First-principles data

At the r²SCAN+rVV10 level, LiClO₄·H₂O (space group P1) shows a formation energy of -0.81 eV atom⁻¹. As measured, LiClO4(H2O)1 (phase not stated) has a formation enthalpy of -166.6 kcal/mol (298 K).